At the r²SCAN level, C adatom on MnP-type RhSi(010), one per surface cell (142 Å² surface supercell) shows a d_Rh-C (mean, added atom–substrate bonds) of 1.95 Å and a d_Si-C (mean, added atom–substrate bonds) of 1.81 Å.